Task: estimate the r²SCAN result for the O interstitial solute at the 86° (8 -9 1 5)/(4 -3 -1 -15) asymmetric GB in hcp-Ru (site ranked 11 of 143 from the most stable by a learned potential, 0.97 solute atoms per nm²).
Answer: minimum O-Ru distance 2.01 Å, net Bader charge of the O solute atom -1.01 e and Voronoi volume of the oxygen solute atom 10.9 Å3